Computed values

the first transition state in the aqueous cleavage of the Si-O bond of Si(OH)-O at a corner of the cage Si4O6, whose other corners bear H (a cluster model of SiO2) by F⁻, 3 further explicit waters, etchant at 1 mol/L, associative path; at this point: Si-F forms by ωB97M-V/SMD//B3LYP-D4 -> Wiberg bond index (WBI) for the Si-O bond to the departing group 0.68, central Si atomic charge (IAO) 1.91 e, net atomic charge of the leaving O from IAO population analysis -1.01 e, Si-F Wiberg bond order (forming bond) 0.14
first intermediate in the aqueous cleavage of the Si-O bond of Si(OSiH3)F2-OSiH3 (a cluster model of SiO2) by water (helped by NH4⁺), 3 further explicit waters, etchant at 1 mol/L, associative path; at this point: adduct by ωB97M-V/SMD//B3LYP-D4 -> Wiberg bond index (WBI) for the Si-O bond to the departing group 0.70, central Si atomic charge (IAO) 1.97 e, net atomic charge of the leaving O from IAO population analysis -1.02 e
first transition state for HF-assisted hydrolysis of the Si–O bond in Si(OSiH<sub>3</sub>)<sub>2</sub>(OH)-OSiH<sub>3</sub> (SiO<sub>2</sub> cluster model) in aqueous solution, 3 further explicit waters, etchant at 1 mol/L, associative path; at this point: Si-O forms by ωB97M-V/SMD//B3LYP-D4 -> Wiberg bond index (WBI) for the Si-O bond to the departing group 0.71, central Si atomic charge (IAO) 1.90 e, net atomic charge of the leaving O from IAO population analysis -1.01 e, Si-O Wiberg bond order (forming bond) 0.20
the first transition state in the aqueous cleavage of the Si-O bond of Si(NHSiH3)(OSiH3)(OH)-OSiH3 (a cluster model of silicon oxynitride) by F⁻, 3 further explicit waters, etchant at 1 mol/L, associative path; at this point: Si-F forms by ωB97M-V/SMD//B3LYP-D4 -> Wiberg bond index (WBI) for the Si-O bond to the departing group 0.69, central Si atomic charge (IAO) 1.86 e, net atomic charge of the leaving O from IAO population analysis -1.01 e, Si-F Wiberg bond order (forming bond) 0.18
second intermediate in the aqueous cleavage of the Si-O bond of Si(OSiH3)3-OSiH3 (a cluster model of SiO2) by water, 3 further explicit waters, in pure water, associative path; at this point: adduct by ωB97M-V/SMD//B3LYP-D4 -> Wiberg bond index (WBI) for the Si-O bond to the departing group 0.48, central Si atomic charge (IAO) 1.85 e, net atomic charge of the leaving O from IAO population analysis -0.97 e
first intermediate in the aqueous cleavage of the Si-O bond of Si(C2H5)(OH)2-OSiH3 (a cluster model of a low-k film or a silane's monolayer) by HF with H3O⁺, 3 further explicit waters, etchant at 1 mol/L, its parts already together, associative path; at this point: adduct by ωB97M-V/SMD//B3LYP-D4 -> Wiberg bond index (WBI) for the Si-O bond to the departing group 0.71, central Si atomic charge (IAO) 1.82 e, net atomic charge of the leaving O from IAO population analysis -1.01 e, Si-F WBO (newly formed bond) 0.51
intermediate state in Si-O bond cleavage by HF<sub>2</sub>⁻(aq) in SiO<sub>2</sub> represented by the cluster Si(OH)<sub>3</sub>-OSi(OH)F<sub>2</sub>, 3 further explicit waters, etchant at 1 mol/L, associative path; at this point: adduct by ωB97M-V/SMD//B3LYP-D4 -> Wiberg bond index (WBI) for the Si-O bond to the departing group 0.53, central Si atomic charge (IAO) 1.92 e, net atomic charge of the leaving O from IAO population analysis -1.04 e, Si-F WBO (newly formed bond) 0.48
1st intermediate of aq. Si-O cleavage by NH<sub>3</sub> (Si(OSiH<sub>3</sub>)<sub>3</sub>-OH, cluster model for SiO<sub>2</sub>), 3 further explicit waters, etchant at 1 mol/L, associative path; at this point: adduct by ωB97M-V/SMD//B3LYP-D4 -> Wiberg bond index (WBI) for the Si-O bond to the departing group 0.76, central Si atomic charge (IAO) 1.84 e, net atomic charge of the leaving O from IAO population analysis -0.92 e, Si-N WBO (newly formed bond) 0.41
fourth transition state in the aqueous cleavage of the Si-O bond of SiF3-OAs(OH)2 (a cluster model of arsenic-doped oxide) by water (helped by H3PO4), 3 further explicit waters, etchant at 1 mol/L, associative path; at this point: Si-O breaks by ωB97M-V/SMD//B3LYP-D4 -> Wiberg bond index (WBI) for the Si-O bond to the departing group 0.17, central Si atomic charge (IAO) 2.07 e, net atomic charge of the leaving O from IAO population analysis -0.80 e
the second intermediate in the aqueous cleavage of the Si-O bond of Si(CH3)(OH)2-OSiH3 (a cluster model of a low-k organosilicate) by HF with HCl, 3 further explicit waters, etchant at 1 mol/L, its parts already together, associative path; at this point: adduct by ωB97M-V/SMD//B3LYP-D4 -> Wiberg bond index (WBI) for the Si-O bond to the departing group 0.36, central Si atomic charge (IAO) 1.85 e, net atomic charge of the leaving O from IAO population analysis -0.86 e, Si-F WBO (newly formed bond) 0.53
intermediate in the aqueous cleavage of the Si-O bond of Si(CH3)2(OH)-OSiH3 (a cluster model of a low-k organosilicate) by F⁻, 3 further explicit waters, etchant at 1 mol/L, associative path; at this point: adduct by ωB97M-V/SMD//B3LYP-D4 -> Wiberg bond index (WBI) for the Si-O bond to the departing group 0.47, central Si atomic charge (IAO) 1.69 e, net atomic charge of the leaving O from IAO population analysis -1.03 e, Si-F WBO (newly formed bond) 0.41
third transition state in the aqueous cleavage of the Si-O bond of SiF3-OSi(OH)3 (a cluster model of SiO2) by H3PO4 with H3O⁺, 3 further explicit waters, etchant at 1 mol/L, its parts already together, associative path; at this point: H transfer by ωB97M-V/SMD//B3LYP-D4 (remark: a structure keeps a stray imaginary mode; the vibrations don't confirm a saddle) -> Wiberg bond index (WBI) for the Si-O bond to the departing group 0.45, central Si atomic charge (IAO) 1.96 e, net atomic charge of the leaving O from IAO population analysis -0.91 e